Calculations on Al₅Sn (Cmmm, #65) with HSE06 yield a DOS within ~0.2 eV of E_F of 0.365 states/eV per atom.
Calculations on TaVMoIr (F4̄3m, #216) with vdW-DF2 yield a DOS within ~0.2 eV of E_F of 1.171 states/eV per atom and a Fermi velocity averaged over the Fermi surface of 2.532 10⁵ m/s.
Calculations on CaNi₂As₂ (I4/mmm, #139) with SCAN yield a DOS within ~0.2 eV of E_F of 0.481 states/eV per atom.
Calculations on YZrF₆ (Fm3̄m, #225) (+1% axial strain in the [110] direction) with HSE06 yield a DOS within ~0.2 eV of E_F of 0.553 states/eV per atom, an E_strained − E_unstrained of -9.483 meV atom⁻¹ and an applied uniaxial stress (σ > 0 for tension) of -0.634 GPa.
With MS0, we obtain for Ru₃As₂ (P3̄m1, #164) a DOS within ~0.2 eV of E_F of 0.585 states/eV per atom.
With SCAN, we obtain for NiAs-type AlAs (P63/mmc) (-1.2% biaxial strain in the (0001) plane) a DOS within ~0.2 eV of E_F of 0.176 states/eV per atom, a Fermi velocity averaged over the Fermi surface of 6.951 10⁵ m/s, an E_strained − E_unstrained of 3.239 meV atom⁻¹ and an average in-plane stress (tensile positive) of -2.139 GPa.
Calculations on Ta₃W₄Mo (Pmm2, #25) with r2SCAN yield a DOS within ~0.2 eV of E_F of 0.771 states/eV per atom.
With MS-B86bl, we obtain for In₂SnBi₂ (C2/m, #12) ((100) plane strained biaxially by +1%) (remark: doubtful) a DOS within ~0.2 eV of E_F of 0.444 states/eV per atom and an E_strained − E_unstrained of 0.820 meV atom⁻¹.
With AM05, we obtain for ordered Mg₀.₅Cd₀.₅S₀.₇₅Te₀.₂₅ (Cmmm, #65) a DOS within ~0.2 eV of E_F of 0.099 states/eV per atom.
With mBEEF, we obtain for La₂Al₂S (R3̄m, #166) (in the La₂Al₂Se lattice) a DOS within ~0.2 eV of E_F of 0.408 states/eV per atom.
With optB86b-vdW, we obtain for Ti₅Mo₃ (Pmm2, #25) a DOS within ~0.2 eV of E_F of 1.533 states/eV per atom.
Calculations on CsCuF₅ (Immm, #71) with PBEsol yield a DOS within ~0.2 eV of E_F of 0.103 states/eV per atom, a VRH shear modulus G of 12.32 GPa, a Young's modulus E in the Hill approximation of 31.69 GPa, a ν_VRH of 0.286, a v_L (polycrystal) of 3.107 km/s and a transverse wave speed c_T in a polycrystalline solid of 1.701 km/s.
Calculations on HfTaAl₂ (Cmmm, #65) (in the TiTaAl₂ lattice) with HSE06 yield a DOS within ~0.2 eV of E_F of 0.432 states/eV per atom and a Fermi velocity averaged over the Fermi surface of 6.014 10⁵ m/s.
With AM05, we obtain for TaVSi2P2 (P4mm) (on the lattice of TaVSi2As2) a DOS within ~0.2 eV of E_F of 0.298 states/eV per atom.
Calculations on WMoRu₃Ir₃ (Amm2, #38) with PBEsol yield a DOS within ~0.2 eV of E_F of 0.537 states/eV per atom, a VRH shear modulus G of 222.3 GPa, a Young's modulus E in the Hill approximation of 553.4 GPa, a ν_VRH of 0.245, a v_L (polycrystal) of 6.186 km/s and a transverse wave speed c_T in a polycrystalline solid of 3.597 km/s.
With r2SCAN, we obtain for V₄Ni (C2/m, #12) ((001) plane strained biaxially by -1.5%) a DOS within ~0.2 eV of E_F of 1.145 states/eV per atom, an E_strained − E_unstrained of 5.112 meV atom⁻¹ and an average in-plane stress (tensile positive) of -3.991 GPa.